Simulation summary

At the HSE06 with spin–orbit coupling level, electrons in LaS2 [Pnma] shows a highest power factor over relaxation time (300 K) of 2.7 ×10¹⁰ W/(m K² s), a highest power factor over relaxation time (600 K) of 7.2 ×10¹⁰ W/(m K² s) and a highest power factor over relaxation time (900 K) of 13 ×10¹⁰ W/(m K² s).

According to r2SCAN with spin–orbit coupling, hole transport in NbTl3S4 [I-43m] has a highest power factor over relaxation time (300 K) of 26 ×10¹⁰ W/(m K² s), a highest power factor over relaxation time (600 K) of 45 ×10¹⁰ W/(m K² s) and a highest power factor over relaxation time (900 K) of 54 ×10¹⁰ W/(m K² s).